We ran r²SCAN on CaPd4As2 (space group P4_2/mnm, no. 136) and found that its volume per atom is 17.3 Å³/atom.

We ran HSEsol on Hg3CdTe4 (space group P-43m, no. 215) and found that its volume per atom is 34.0 Å³/atom.

When Y3Te2 (space group C2/m, no. 12) is calculated with r2SCAN+rVV10, the volume per atom is 31.0 Å³/atom.

We ran r²SCAN on KRhCd3 (space group Imma, no. 74) and found that its volume per atom is 27.7 Å³/atom.

We ran HSEsol on Sc7NbMo12O48 (space group P1, no. 1) and found that its volume per atom is 18.0 Å³/atom.

We ran r²SCAN on TiTc2 (space group I4/mmm, no. 139) and found that its volume per atom is 14.6 Å³/atom.

When In2GeTe (space group I-42d, no. 122) is calculated with r2SCANh, the volume per atom is 32.5 Å³/atom.

When CaAg5Al7 (space group Imm2, no. 44) is calculated with r²SCAN, the volume per atom is 17.7 Å³/atom.

When famatinite-type Cu3AsSe4 is calculated with r²SCAN, the volume per atom is 21.4 Å³/atom.

When BiNi7S16 (space group R-3, no. 148) is calculated with r²SCAN, the volume per atom is 16.6 Å³/atom.

When Ru11TcO48 (space group P1, no. 1) is calculated with r2SCAN+rVV10, the volume per atom is 14.4 Å³/atom.

When Ag16Zn8MoSi7O32 (space group P1, no. 1) is calculated with r2SCANh, the volume per atom is 13.3 Å³/atom.

When ZrH2As2O6 (space group P-3m1, no. 164) is calculated with r2SCAN+D4, the volume per atom is 13.5 Å³/atom.

When Tm3Ni6Si2 (space group Im-3m, no. 229) is calculated with r²SCAN, the volume per atom is 14.6 Å³/atom.

When Mg15PdS16 (space group Im-3m, no. 229) is calculated with r2SCANh, the volume per atom is 17.5 Å³/atom.

We ran r²SCAN on Ca5Ni17Ge8 (space group Amm2, no. 38) and found that its volume per atom is 14.8 Å³/atom.